Compound, Case, Theory, Remark, Shortest bond length O-Zr [Å], Longest bond length O-Zr [Å], Bond length O-Hf (to the adsorbate) [Å]
"hydroxylated monoclinic ZrO2(-111), with 4.5 bridging OH per nm²", "surface O atom (bonded to 3 Zr, and to Hf of the adsorbate; 1.2 Å below the adsorbate-free surface's top heavy atom) beside the adsorbed product of the step O-HfCl3* + H2O → O-HfCl2(OH)* + HCl (earlier: HfCl4 binds at O-H and loses Cl as HCl), coverage 0.75 per nm²", r2SCAN+rVV10, the product may have lower forms, 2.20, 2.31, 2.15